crystal	symmetry	case	functional	remark	result
cadmium telluride (CdTe)	F$\bar{4}$3m, No. 216	under (110)[1$\bar{1}$0] shear, all other stress components relaxed	r2SCAN	-	separation of the cadmium–tellurium neighbours most extended by the load when sheared to 0% strain 2.838 Å; separation of the cadmium–tellurium neighbours most extended by the load when sheared to 1.4% strain 2.838 Å; separation of the cadmium–tellurium neighbours most extended by the load when sheared to 3.5% strain 2.838 Å; separation of the cadmium–tellurium neighbours most extended by the load when sheared to 7% strain 2.838 Å; separation of the cadmium–tellurium neighbours most extended by the load when sheared to 10.5% strain 2.839 Å; separation of the cadmium–tellurium neighbours most extended by the load when sheared to 14% strain 2.840 Å
B1 lead selenide	-	C dopant on a Se site, atoms exchanged with reservoirs of the pure elements	r2SCAN+rVV10 with HSE06 band edges	not checked against measurements	E$_{form}$ (E$_F$ at midgap) 5.47 eV; stable charge state q at midgap E$_F$ -2 e
a (110) superlattice of perovskite SrTiO3 and SrHfO3	-	2 and 2 cation planes in turn, stress-free, space group Pc, pseudocubic axes a ≤ b	r2SCAN+rVV10	not checked against measurements	cell length a 3.984 Å; b 3.984 Å; cell parameter along the c axis 4.027 Å; volume per formula unit 63.91 Å³; mean octahedron–anion–octahedron bond angle 162.9 deg; largest absolute difference between a cell angle and 90° 0.1 deg
the reaction AlH2(dmap)* → AlH(dmap)* + H* on Ni(111)	-	dmap: 1-dimethylamino-2-propoxide	harmonic transition-state theory on rev-vdW-DF2	this method missed its lab check on barriers; no saddle, as the path falls straight to the products; further bonds break past the saddle	log10(k$_1$/s⁻¹), forward step, T = 200 °C 7.5; log10(k$_1$/s⁻¹), forward step, T = 300 °C 8.4; log10(k$_1$/s⁻¹), forward step, T = 400 °C 9.1; log10 of the reactive sticking probability at 300 °C 0.0
alpha-cristobalite SiO$_2$ (101) surface carrying 4.9 × 10¹⁴ single silanols/cm²	-	band of the umbrella of CH3 bonded to Si (3 modes per cell) at the reacting site before the step O-SiMe3* + ZnEt2 → O-ZnEt* + SiMe3Et (earlier: SiMe3(NMe2) binds at O-H and loses NMe2 as HNMe2), 1.6 nm² supercell	rev-vdW-DF2	such values missed their lab check in r2SCAN+rVV10	harmonic vibrational frequency (intensity-weighted average) 1243 1/cm
cubic SrTiO3	Pm-3m	interstitial Pt	HSE06	-	minimum Pt–O interatomic distance in charge state +4 1.91 Å; minimum Pt–O interatomic distance in charge state +3 1.91 Å; minimum Pt–O interatomic distance in charge state +2 2.01 Å
single B atom inserted into amorphous WN	-	single cell, lowest-energy configuration, local environment W (2.05, 2.13, 2.29, 2.30, 2.38, 2.52 Å), no ZPE	RPBE on rescaled r2SCAN geometries	not checked against measurements; a most stable site has a host atom moved to another place, and a lower one may have been missed; a learned potential made the glass	ΔE$_{sol}$ per atom at the most stable site, referenced to α-B (rhombohedral) -0.29 eV
diplatinum silicide (Pt$_2$Si)	I4/mmm, No. 139	freestanding 1.89 nm thick membrane with (001) surface orientation, made, 13 atomic planes thick, silicon outermost on each side	RPBE on rescaled r2SCAN geometries	this method missed its lab check on elements' work functions	Φ 4.81 eV
zinc-blende aluminum phosphide	F$\bar{4}$3m, No. 216	Re dopant on an Al site	HSE06	spin-orbit coupling matters here, and is left out; less sure for a partly filled d or f shell	(+2/+1) double donor level above the valence band 0.33 eV; (+2/+1) double donor level below the conduction band 1.96 eV; (+1/0) donor level above the valence band 0.93 eV; (+1/0) donor level below the conduction band 1.35 eV
cubic yttrium oxide	Ia$\bar{3}$, No. 206	defect pair of a Si dopant on an Y site and H at an interstitial site, q = +2, 6-fold coordinated Y site, host Y–O bond lengths 2.25–2.33 Å	r2SCAN	-	Bader charge of one Y atom 4.7 Å from the defect center 2.20 e; Bader charge of one Y atom 4.8 Å from the defect center 2.19 e
aqueous-phase oxidation of the germanium–silicon bond in GeH(OH)$_2$-SiH$_3$ (a model cluster for SiGe) using H$_2$O$_2$ as the oxidant along with HCl	-	nonconcerted oxidation, 3 additional explicit H₂O, 1 M preformed etchant complex	r2SCAN-D4/SMD//B3LYP-D4	this method missed its lab check; the change with temperature is unreliable; ωB97M-V's barriers for Ge and SiGe are far above those from measured etch rates	log₁₀(k$_{TST}$/s⁻¹) per bond (80 °C, [preassociated etchant] = 1 M) 2.1
phosphorus (P)	Cmce, No. 64	(001) surface, black-phosphorus-type structure, axes a < c < b, 17.9 Å slab, relaxed in the 1×1 cell, cut between atomic planes 0.76 Å apart, for the outermost P atom	r2SCAN+rVV10	-	z − z$_{bulk}$ (z along the outward surface normal) -0.30 Å; in-plane displacement from the bulk position 0.20 Å; Bader effective charge Q 0.05 e; minimum P-P distance 2.136 Å
bare cubic TaN(100), distorted	-	surface Ta atom (bonded to 4 N, and to C of the adsorbate; 0.7 Å below the adsorbate-free surface's top heavy atom; one of 2 alike) beside reacted CF2 (split into C (on N and Ta) and 2 × F (on Ta)), coverage 0.65 per nm²	PBEsol ΔSCF on r2SCAN+rVV10 geometries	its lab check passed, but had no case like this; the thin slab distorts; the surface is metastable, as it has a lower form; the slab is probably too thin, so it may be 0.4 eV off; its calibration, in a metal, may not carry over; other products may be lower	E$_B$(Ta 4f7/2) (E$_F$ = 0, calibrated to one experimental line) 23.45 eV
wurtzite ZnO	P63mc	Rh on Zn's site, in its lowest form at each charge	r2SCAN	not checked against measurements	(+1/0) donor level above the valence band 0.60 eV; pressure coefficient of ε(+1/0) − E$_V$ -19 meV/GPa; pressure dependence of the (+1/0) level depth below E$_C$, d(E$_C$ − E$_T$)/dP 29 meV/GPa
AlN(0001), with three F for every four top Al atoms	-	Hf atom (bonded to 4 N, and to 2 F of the surface) of intact adsorbed Hf(NMe2)4, coverage 1.00 per nm²	HSE06 ΔSCF on r2SCAN+rVV10 geometries	not checked against measurements; the slab has an unscreened polarization field; partly dissociated, with a bond stretched by over 18%; a bond of the surface opens; less sure for a transition metal in a compound	Hf 4f7/2 BE shift vs. Hf coordinated by 4 N in a free TDMAH molecule 2.07 eV
low-density a-InGaZnO$_4$ (ρ = 5.24 g/cm³)	-	H atom (neighbours Ga at 1.52 Å (which has 3 O), Zn at 1.94 Å (4 O); nearest O at 2.05 and 2.73 Å) at an O vacancy with one H 3.1 Å away (charge -1; as H on metal; the missing O was bonded to 1 In, 2 Ga and 1 Zn; the metals nearest to the vacant site are Zn at 1.6 Å, In at 2.0 Å, Ga at 2.3 Å, In at 3.2 Å and Ga at 3.4 Å)	HSE06 on r2SCAN geometries	such values missed their lab check, which had only other elements; a learned potential made the glass; it may ionize in a larger cell; metals trap two of the electrons, and in HSE06 such forms are almost never as stable as charge +1	electric quadrupole coupling constant C_Q of the ²H nucleus 0.085 MHz; quadrupole asymmetry parameter η 0.21
monoclinic hafnium oxide	-	defect pair of an In dopant on a Hf site and H at an interstitial site, spin-polarized, total moment 1 μB at charge state -1 and 0 μB at charge state -2, not the lowest-energy structure but a metastable one at charge state -1	r2SCAN	one charge is never the lowest (negative U); the pair isn't bound at some charges; the host also self-traps holes; such energies were too low in their lab check	vertical emission energy for radiative hole capture at charge state -2 0.68 eV; vertical valence-band-to-defect transition energy, initial charge -1 4.25 eV
the gas-phase protolysis Ta(CH3)3Cl2 + HI → Ta(CH3)3ClI + HCl	-	-	ωB97X-D3(BJ)	-	ΔS$_r$(T = 298 K, P = 1 bar) 5.3 J/(mol K); ZPE contribution to the enthalpy of reaction 2.1 kJ mol⁻¹
gaseous VCl3(NEt2)⁻	-	triplet, anion of: trichloro(diethylamido)vanadium	ωB97X-D3(BJ)	-	Hirshfeld atomic charge of V 0.26 e; Hirshfeld atomic charge of each Cl -0.34 e; diethylamido (NEt2) Hirshfeld group charge -0.24 e; integrated spin density on the V atom (Hirshfeld partitioning) 1.83; unpaired spin population on each chlorine from Hirshfeld analysis 0.05; Hirshfeld spin population on the NEt2 ligand 0.02
zircon-type hafnium silicate	-	defect pair of a Ti dopant on a Hf site and an Y dopant on a Hf site, charge -1, atom: Y with 8 O at 2.22 to 2.41 Å, part of the defect	PBEsol ΔSCF on r2SCAN geometries	such values missed their lab check, which had only other elements	Y 3d BE shift referenced to the yttrium-on-hafnium defect with charge -1 0.04 eV
bare (0001) surface of hexagonal La$_2$O$_3$	-	top La atom (originally bonded to 6 O) carrying 3 Cl and 1 py (the surface has 3 H on its O atoms; py = pyridine), surface unit cell of 1.20 nm²	r2SCAN+rVV10	a state may be metastable	atoms-in-molecules (AIM) Bader charge of La 2.12 e; summed ligand Bader charge -2.35 e; outward shift of the La atom 0.73 Å; length of the shortest bond between La and a surface atom 2.28 Å; remaining surface coordination of the La atom, ligands excluded 3
the product complex of the gas-phase ligand exchange Co(CH2CHCH2)(CO)3 + SiH2I2 → CoI(CO)3 + SiH2ICH2CHCH2	-	singlet	ωB97M-V//ωB97X-D3(BJ)	not checked against measurements	relative enthalpy ΔH at 298 K (isolated reactants taken as zero) -36.4 kJ mol⁻¹
In-Ga-Zn oxide (amorphous, 10:1:1 metal atomic ratio)	-	H atom (of a hydroxyl; nearest O at 0.983 and 1.89 Å; its O has In at 2.25 Å (which has 6 O), In at 2.27 Å (6 O), In at 2.28 Å (6 O)) at interstitial H (charge +1; as a hydroxyl; nearest metals In at 2.8 Å, In at 2.9 Å, In at 2.9 Å, In at 3.0 Å and In at 3.0 Å)	HSE06 on r2SCAN geometries	such values missed their lab check, which had only other elements; a learned potential made the glass; includes a lasting rearrangement of the glass	electric quadrupole coupling constant C_Q of the ²H nucleus 0.243 MHz; quadrupole asymmetry parameter η 0.00
decomposition of AlH(CH$_3$)$_2$* to Al(CH$_3$)$_2$* + H* on Al/Ni-terminated NiAl(110) preloaded with 3.0 (EtCp)/nm²	-	1.64 nm² surface supercell	RPBE//rev-vdW-DF2	the layer rearranges into a higher form than its reference, and a lower one may exist; the clean surface's cell may differ in width	E$_{TS}$(covered) − E$_{TS}$(clean), both relative to the gas phase 0.74 eV